First-principles data

When a C atom (in C3H7ClSi; bonded to 3 H and C) of the adsorbed product of the step O-H* + O-Si(nPr)Cl2* → (O)2Si(nPr)Cl* + HCl (earlier: Si(nPr)Cl3 binds at O-H and loses Cl as HCl) on amorphous SiO2 with 4.1 OH groups/nm² (surface coverage 0.69 nm⁻²) is calculated with PBEsol ΔSCF on r2SCAN+rVV10 geometries (remark: its lab check passed, but had no case like this; one small patch, and a learned potential made the glass; the surface is metastable, as it has a lower form; the product may have lower forms), the core-level C 1s binding energy (from the vacuum level of the adsorbate-free surface, calibrated to one measured line) is 290.34 eV.

When an O atom (bonded to 2 Ga and 1 Zn; 2.65 Å from the defect) at an O vacancy (charge 0; the missing O was bonded to 2 In and 1 Ga; nearest metals Ga at 1.2 Å, In at 1.8 Å, In at 2.6 Å, Ga at 3.3 Å and Zn at 3.6 Å) in amorphous InGaZnO4 with a low mass density of 5.53 g cm⁻³ is calculated with DFT-r2SCAN (remark: not checked against measurements; a learned potential made the glass; with the core hole its sign may differ), the initial-state O 1s binding-energy shift (relative to its element's mean in the defect-free film) is -0.55 eV and the initial-state O 1s binding-energy shift (relative to the same atom without the defect) is -0.29 eV.